At the HSE06 level, rhombohedral Ba₃C₄MgN₈ (space group R3̄m) (remark: doubtful: the cell and its end members may not have kept one structure) shows an energy of mixing from MgCN2 and BaCN2 in the R-3m structure of 82.50 meV/atom.